DFT results

[r2SCAN] hexagonal InV4C2As (P-6m2, #187), (11-20) surface plane, 4.5 Å film: average DOS within approximately ±0.2 eV of the Fermi level = 0.531 states/eV per atom
[r2SCAN+D3(BJ)] hexagonal MoWTa2Se8 (P-6m2, #187), P(Se) defect (site 2 of 4), 1 in 32: substitution energy E_sub = 1.30 eV
[PET-MAD-S 1.6 (machine-learned potential)] Tl2S2Te (Cmc21): bulk modulus B0 = 23 GPa
[vdW-DF3-opt1] Sn2In, (001) thin film, about 7 Å thick (remark: doubtful): average DOS within approximately ±0.2 eV of the Fermi level = 0.657 states/eV per atom
[r2SCAN] post-perovskite CoNaF3, (1 1 0) surface plane, 5.7 Å film: largest on-site spin moment = 2.617 μB
[r2SCAN] Cd2Zn2SeTe3 (Pm), neutral Cd vacancy (next to 2 Se and 2 Te), 32-atom cell, from the pure elements: formation enthalpy = 3.06 eV
[r2SCAN] trigonal In2Ag7Au3 (P3m1, #156), neutral Au(Ag) defect (site 3 of 7), 48-atom cell: average DOS within approximately ±0.4 eV of the Fermi level = 0.309 states/eV per atom
[vdW-DF-cx] orthorhombic SnNiCuAg (Ama2, #40), (0 1 0) surface plane, 4.5 Å film (remark: doubtful: it includes the strain energy of another functional's geometry): surface formation energy = 1.12 J/m²